With r²SCAN linear response, we obtain for Fe₇Pd₃ (space group C2/m) (transition: Curie) a MFA Curie temperature from linear-response Jij of 2201 K, a θCW (linear response) of 2008 K, a spin-wave bandwidth (linear response) of 683 meV and a spin-wave stiffness D from linear response of 361 meV Å².